With ωB97M-V//ωB97X-D3(BJ), we obtain for the gas-phase dissociation InF3(py)⁻ → InF2(py)⁻ (as loosely held pieces) + F (py: pyridine) (remark: not checked against measurements) a dissociation energy at 0 K of 3.59 eV.
With ωB97M-V//ωB97X-D3(BJ), we obtain for the gas-phase dissociation SiMe3(OMe)⁺ → SiMe3 + OCH3⁺ (rearranged) (remark: not checked against measurements) a dissociation energy at 0 K of 3.04 eV.
With ωB97M-V//ωB97X-D3(BJ), we obtain for the gas-phase dissociation WF5(NHtBu)⁺ → WF4(NHtBu) + F⁺ (remark: not checked against measurements; the ion is at best metastable) a dissociation energy at 0 K of 12.35 eV.
With ωB97M-V//ωB97X-D3(BJ), we obtain for gas-phase CF<sub>2</sub> elimination from C<sub>2</sub>F<sub>5</sub>⁻ yielding CF<sub>3</sub>⁻ (parent molecule: pentafluoroethyl radical) (remark: not checked against measurements) a dissociation energy at 0 K of 2.48 eV.